Computed values

dolomite calcium magnesium carbonate / LAK, Reuss's bound, as under hydrostatic pressure / bulk modulus: 100 GPa [expt.: bulk modulus = 94.9 GPa (dolomite)]
cubic indium monotelluride in No. 225 / BEEF-vdW (remark: the same as its TO mode, since it is a metal in this method) / LO phonon at Γ: 68.9 cm⁻¹